First-principles data

Task: estimate the r²SCAN result for a neutral Cu-on-Co antisite in CoCuAl (P21/m) (24-atom cell).
Answer: electronic DOS in a window of about ±0.4 eV centered on the Fermi energy 0.441 states/eV per atom, spin polarization ratio near the Fermi energy -43.99 %, M_tot per cell 11.53 μB and highest spin magnetic moment among all atomic sites 1.810 μB

Task: estimate the PBEsol+DMFT result for O-site Cl in MnBaCO3F2 (P63/m) (1 out of 18).
Answer: highest long-lived on-site d-electron moment in the paramagnetic (PM) phase 4.889 μB and largest unscreened (instantaneous) d-shell local moment 4.899 μB

Task: estimate the RS-DDH result for O-site S in FrHO (Cmc21) (12.5% S-doped).
Answer: calculated largest Eg near the Fermi energy 4.244 eV and calculated ε(lowest unoccupied) − ε(highest occupied) 4.244 eV

Q: What does HSE give for the (100) Cd2MgSSe2 surface (Immm) (thickness t = 7.8 Å)?
A: The electron affinity χ is 4.39 eV.

Q: What does AM05 give for Ti-site In (5-fold site) in Ti2HfGeO8 (Cm) (1 out of 6) (remark: doubtful: it includes the strain energy of another functional's geometry)?
A: The energy of substitution is 6.49 eV.

Q: What does GGA-PBEsol give for a neutral Rh monovacancy (site 1 of 3) in Rh4IrSr2Sb3 (P-4m2) (30-atom supercell, referenced to the pure elements)?
A: The energy of formation is 1.15 eV.

Task: estimate the r2SCAN+SOC result for the (100) Zn2WTi5 surface (I4/mmm) (thickness t = 6.8 Å).
Answer: electronic DOS in a window of about ±0.2 eV centered on the Fermi energy 1.435 states/eV per atom

Task: estimate the r2SCAN+SOC result for the (001) lanthanum vanadate surface (I41/a) (thickness t = 14.8 Å).
Answer: ionization energy 7.09 eV

Q: What does r²SCAN give for O-site S in Ta4Ba3O12 (Im-3m) (4.17% S-doped)?
A: The a-axis length is 8.147 Å, the mean dopant-site bond length (CN = 2) is 2.325 Å and the ΔV/V (per-atom volumes) is 2.107 %.

Q: What does DD-r2SCANH give for Ca2SrTe3 (P-3m1)?
A: The calculated largest Eg near the Fermi energy is 2.900 eV and the calculated ε(lowest unoccupied) − ε(highest occupied) is 2.900 eV.

Task: estimate the PET-MAD-S 1.6 (machine-learned potential) result for neutral antisite P on the Cu sublattice (7-fold site) in Cu6La2P3 (P31m) (33-atom supercell, referenced to the pure elements).
Answer: energy of formation 0.71 eV

Task: estimate the HSE result for neutral antisite Si on the Ru sublattice (site 3 of 5) in Ru4Ge3Si3 (C2) (40-atom supercell, referenced to the pure elements) (remark: doubtful: it includes the strain energy of another functional's geometry).
Answer: energy of formation 4.20 eV

Q: What does HSE give for Ru6Nb2TaTi3 (P-3m1)?
A: The electronic DOS in a window of about ±0.4 eV centered on the Fermi energy is 0.718 states/eV per atom.

Q: What does r2SCAN+rVV10 give for a neutral Ca monovacancy in SnPd2Ca (P63/mmc) (32-atom supercell, referenced to the pure elements)?
A: The energy of formation is 3.28 eV.

Task: estimate the GGA-PBEsol result for PtMgO3 (R3c).
Answer: c13 158.3 GPa, c33 255.3 GPa, c44 128.8 GPa, Hill-averaged Poisson ratio 0.306, polycrystalline longitudinal sound velocity 6.121 km s⁻¹ and S-wave velocity of the polycrystalline material 3.237 km s⁻¹

Task: estimate the r²SCAN result for GaNiPdSc (F-43m).
Answer: mean atomic volume 14.7 Å3/atom